1. YCoH6 [No. 166]: PET-OMat-S (machine-learned potential) modulus of rigidity (Hill average) 50.11 GPa, E_Hill 124.6 GPa, elastic constant C11 166.4 GPa, elastic constant C12 42.78 GPa, elastic constant C13 40.07 GPa, elastic constant C33 149.6 GPa
2. LaSc2In2N5 [No. 44]: PET-OMat-S (machine-learned potential) heat of formation -0.9 eV per atom
3. Cs3Rb2AgSb2 [R-3m]: GW (G0W0 from PBEsol) calculated bandgap energy 1.6 eV
4. CoPtF6 [No. 148], under 3 GPa pressure: HISS calculated bandgap energy 5.1 eV
5. Li2InGaSe4 [No. 82]: PET-OMat-S (machine-learned potential) K0 33 GPa
6. Ti2TaMo3 [No. 35]: PBEsol near-Fermi-level density of states (DOS, window half-width ≈ 0.2 eV) 1.196 states/eV per atom, modulus of rigidity (Hill average) 62.50 GPa, E_Hill 169.8 GPa, direction-averaged Drude plasma frequency 5.891 eV, directionally averaged resistivity–mean free path product 6.756 10⁻¹⁶ Ω m², Voigt-Reuss-Hill Poisson ratio ν_VRH 0.358
7. TaNiRhZn [I-4m2], on the lattice of TaIrRhZn: LDA (VWN) near-Fermi-level density of states (DOS, window half-width ≈ 0.2 eV) 0.891 states/eV per atom, average electron speed at the Fermi level 1.997 10⁵ m/s, maximum local spin moment 0.000 μ_B
8. HfZrS3Se [No. 6], uniaxially strained by +1% along [001]: PET-OMat-S+D3(BJ) (machine-learned potential) total energy per atom referenced to zero strain 0.873 meV atom⁻¹, uniaxial normal stress (compression negative) 1.220 GPa
9. ordered TaAs0.25P0.75 [No. 8]: HSE06 cell volume per atom 16 Å^3/atom
10. Ta3FeRh2 [No. 123]: LAK near-Fermi-level density of states (DOS, window half-width ≈ 0.2 eV) 0.842 states/eV per atom
11. PtCuAl2 [P-6m2]: MACE-MPA-0 (machine-learned potential) elastic constant C44 56.89 GPa, Voigt-Reuss-Hill Poisson ratio ν_VRH 0.349, vL (polycrystal) 4.502 km/s, polycrystalline transverse sound velocity 2.170 km/s, elastic-constant Debye temperature TD 297.3 K
12. Li2Ta2SeS3 [No. 156]: DD-RSH-CAM+SOC calculated bandgap energy 1.1 eV